We ran r2SCAN molecular dynamics on the recoil ejection of HfF from the surface of initially bare monoclinic HfO2(-111), then modified (O replaced by 2 F: 0.8 per nm²) (kick along the outward normal to the group HfF as a whole with ligands that it shared with its neighbours, which has 5 Hf-O, 1 Hf-F and 1 F-Hf bonds to the surface and whose Hf lies 1.23 Å below the highest atom, 1.31 nm² cell at 0 K, one trajectory after a recoil of 19.28 eV) (remark: may be off, as the trajectory didn't conserve energy well) and found that its force pulling the HfF fragment back toward the surface at 146.69 fs is -0.43 eV/Å, its force pulling the HfF fragment back toward the surface at 186.24 fs is 0.82 eV/Å, its force pulling the HfF fragment back toward the surface at 226.66 fs is 1.65 eV/Å, its force pulling the HfF fragment back toward the surface at 275.3 fs is 1.69 eV/Å and its force pulling the HfF fragment back toward the surface at 327.47 fs is 3.12 eV/Å.